{"compound": "AlBe2PN4", "space_group": "Pmn21, #31", "method": "G0W0 with the Bethe-Salpeter equation (from r²SCAN)", "lowest direct exciton energy (G0W0+BSE) [eV]": 7.16, "computed exciton binding energy Eb accounted for in the optical band gap [eV]": 0.34}
{"compound": "LiSiBO4", "space_group": "I-4, #82", "method": "G0W0 with the Bethe-Salpeter equation (from r²SCAN)", "lowest direct exciton energy (G0W0+BSE) [eV]": 9.61, "computed exciton binding energy Eb accounted for in the optical band gap [eV]": 1.23}
{"compound": "ScGaAl2O6", "space_group": "Cm", "method": "G0W0 with the Bethe-Salpeter equation (from r²SCAN)", "lowest direct exciton energy (G0W0+BSE) [eV]": 6.20, "computed exciton binding energy Eb accounted for in the optical band gap [eV]": 0.62}
{"compound": "C12H8N4S2", "space_group": "P21/c, #14", "method": "G0W0 with the Bethe-Salpeter equation (from r²SCAN)", "lowest direct exciton energy (G0W0+BSE) [eV]": 1.52, "computed exciton binding energy Eb accounted for in the optical band gap [eV]": 0.41, "binding energy Eb of the lowest singlet exciton (G₀W₀ bands) [eV]": 0.41}
{"compound": "ThLaCaB3N6", "space_group": "P-1, #2", "method": "G0W0 with the Wannier-Mott model (from r²SCAN)", "remark": "with the binding by the Wannier-Mott model", "lowest direct exciton energy (G0W0+BSE) [eV]": 3.08}